{"compound": "BiLi₂RbBr₃Cl₃", "space_group": "P1", "system": "ε_biax = +1% in the (100) plane, all other strains zero", "method": "r²SCAN", "theoretical direct band gap [eV]": 4.066}
{"compound": "SnBaN₂", "space_group": "P4/nmm", "system": "lattice parameters set to BaTiN₂ values", "method": "HSE06", "theoretical direct band gap [eV]": 1.235}
{"compound": "B₂AsN", "space_group": "P-4m2", "system": "ε_biax = +1.5% in the (001) plane, all other strains zero", "method": "HSE06", "theoretical direct band gap [eV]": 0.712, "strain energy [meV/atom]": 6.682, "half-trace of the in-plane stress tensor (compression negative) [GPa]": 7.306}
{"compound": "InLuO₃", "space_group": "P2₁/m", "system": "lattice parameters set to LuYO₃ values", "method": "HSE06", "theoretical direct band gap [eV]": 2.847}
{"compound": "smithsonite (ZnCO3)", "space_group": "R-3c", "system": "-2% biaxial strain in the (11-20) plane", "method": "PBEsol", "theoretical direct band gap [eV]": 4.608}
{"compound": "GeSi₇", "space_group": "P-4m2", "method": "WC", "theoretical direct band gap [eV]": 0.561}
{"compound": "BiAu₂Cs₄Sb", "space_group": "Amm2", "method": "LDA", "theoretical direct band gap [eV]": 1.171}
{"compound": "Li2MgC2O6", "space_group": "R-3m", "method": "evGW0@PBEsol", "theoretical direct band gap [eV]": 7.152}
{"compound": "orthorhombic SiSe₂", "method": "LDA", "theoretical direct band gap [eV]": 1.788}
{"compound": "CdPSeS2", "space_group": "C2/m", "method": "PBEsol+D3(BJ)", "theoretical direct band gap [eV]": 2.017}
{"compound": "ZrAg₂Cs₂S₃Se", "space_group": "P1", "method": "DD-r2SCANH", "theoretical direct band gap [eV]": 4.136}
{"compound": "Nb₂Ba₂O₇", "space_group": "C2/m", "system": "[010] axis strained uniaxially by -1.5%", "method": "DD-RSH-CAM", "theoretical direct band gap [eV]": 7.709}